DFT results

[ωB97M-V/SMD//B3LYP-D4] breaking of the Si-N bond of the SiN_x model cluster Si(NH₂)₂(OH)-NHSiH₃ by the H₃PO₄/H₃O⁺ pair in water, 3 further explicit waters, etchant at 1 mol/L, its parts already together, associative path (remark: this method missed its lab check): electronic energy of the reactant complex relative to the separated reactants = -99.7 kJ/mol, electronic energy of the first transition state relative to the separated reactants (Si-O forms) = -102.5 kJ/mol, electronic energy of the first intermediate relative to the separated reactants (adduct) = -177.6 kJ/mol, electronic energy of the second transition state relative to the separated reactants (H transfer) = -128.9 kJ/mol, electronic energy of the second intermediate relative to the separated reactants (adduct) = -156.6 kJ/mol, electronic energy of the third transition state relative to the separated reactants (H transfer) = -133.0 kJ/mol